## monoclinic AgTl3Na4O8 in C2/m
r2SCAN shifted to the HSE06 gap results
computed onset above band gap: 0.11 eV
onset of direct absorption at 10 per μm: 2.45 eV
direct absorption at 589 nm: 0.00 per μm
efficiency of an ideal solar cell 0.5 μm thick by direct absorption: 18.1 %

## Ba2ZrS4 in I4/mmm
r2SCAN+rVV10 shifted to the HSE06 gap results
computed onset above band gap: 0.31 eV
onset of direct absorption at 10 per μm: 2.66 eV
direct absorption at 589 nm: 0.93 per μm
efficiency of an ideal solar cell 0.5 μm thick by direct absorption: 19.0 %

## orthorhombic InRb2CsP2 in Ibam
r2SCAN+rVV10 shifted to the HSE06 gap results
computed onset above band gap: 0.18 eV
onset of direct absorption at 10 per μm: 2.25 eV
direct absorption at 589 nm: 8.0 per μm
efficiency of an ideal solar cell 0.5 μm thick by direct absorption: 27.5 %

## monoclinic NpK2GeSe4 in P2/m
r2SCAN+rVV10 shifted to the HSE06 gap results
computed onset above band gap: 0.02 eV
onset of direct absorption at 10 per μm: 3.07 eV
direct absorption at 589 nm: 3.8 per μm
efficiency of an ideal solar cell 0.5 μm thick by direct absorption: 31.2 %

## monoclinic BiPm2Na3Te6 in C2/m
r2SCAN+rVV10 shifted to the HSE06 gap results
remark: 4f levels left out
computed onset above band gap: 0.35 eV
onset of direct absorption at 10 per μm: 2.80 eV
direct absorption at 589 nm: 0.00 per μm
efficiency of an ideal solar cell 0.5 μm thick by direct absorption: 7.4 %

## orthorhombic MgCaBaSbP in Cmc21
r2SCAN+rVV10 shifted to the HSE06 gap results
computed onset above band gap: 0.20 eV
onset of direct absorption at 10 per μm: 2.47 eV
direct absorption at 589 nm: 4.2 per μm
efficiency of an ideal solar cell 0.5 μm thick by direct absorption: 25.5 %

## rhombohedral Mo7La7O30 in R-3
r2SCAN+U shifted to the HSE06 gap results
computed onset above band gap: 0.09 eV
onset of direct absorption at 10 per μm: 1.62 eV
direct absorption at 589 nm: 1.8 per μm
efficiency of an ideal solar cell 0.5 μm thick by direct absorption: 23.6 %

## BiPCl in C2/m
r2SCAN shifted to the HSE06 gap + SOC results
computed onset above band gap: 0.75 eV
onset of direct absorption at 10 per μm: 1.90 eV
direct absorption at 589 nm: 14 per μm
efficiency of an ideal solar cell 0.5 μm thick by direct absorption: 5.6 %

## Na3Y2NpSe6 in C2/m
r2SCAN+rVV10 shifted to the HSE06 gap results
computed onset above band gap: 0.20 eV
onset of direct absorption at 10 per μm: 2.63 eV
direct absorption at 589 nm: 0.00 per μm
efficiency of an ideal solar cell 0.5 μm thick by direct absorption: 16.6 %

## tetragonal ZnGdSbO in P4/nmm
r2SCAN shifted to the HSE06 gap results
computed onset above band gap: 0.80 eV
onset of direct absorption at 10 per μm: 2.74 eV
direct absorption at 589 nm: 7.3 per μm
efficiency of an ideal solar cell 0.5 μm thick by direct absorption: 14.3 %

## hexagonal SrH2 in P63/mmc
r2SCAN shifted to the HSE06 gap results
computed onset above band gap: 1.80 eV
onset of direct absorption at 10 per μm: 4.08 eV
direct absorption at 589 nm: 0.00 per μm
efficiency of an ideal solar cell 0.5 μm thick by direct absorption: 0.0 %

## monoclinic In3ScY2Se6 in C2/m
r2SCAN+rVV10 shifted to the HSE06 gap results
computed onset above band gap: 1.03 eV
onset of direct absorption at 10 per μm: 2.51 eV
direct absorption at 589 nm: 2.0 per μm
efficiency of an ideal solar cell 0.5 μm thick by direct absorption: 10.8 %

## tetragonal AmFeCuBaO5 in P4mm
r2SCAN+U shifted to the HSE06 gap results
computed onset above band gap: 0.20 eV
onset of direct absorption at 10 per μm: 2.24 eV
direct absorption at 589 nm: 3.8 per μm
efficiency of an ideal solar cell 0.5 μm thick by direct absorption: 18.6 %

## rhombohedral InAuAg2Br6 in R3
r2SCAN+rVV10 shifted to the HSE06 gap results
computed onset above band gap: 0.29 eV
onset of direct absorption at 10 per μm: 3.45 eV
direct absorption at 589 nm: 0.00 per μm
efficiency of an ideal solar cell 0.5 μm thick by direct absorption: 13.0 %

## triclinic AuI3 in P-1
r2SCAN+rVV10 shifted to the HSE06 gap results
computed onset above band gap: 0.33 eV
onset of direct absorption at 10 per μm: 1.07 eV
efficiency of an ideal solar cell 0.5 μm thick by direct absorption: 18.0 %

## LiTl2USe4 in P2/m
r2SCAN+rVV10 shifted to the HSE06 gap results
computed onset above band gap: 0.40 eV
onset of direct absorption at 10 per μm: 2.48 eV
direct absorption at 589 nm: 4.4 per μm
efficiency of an ideal solar cell 0.5 μm thick by direct absorption: 21.4 %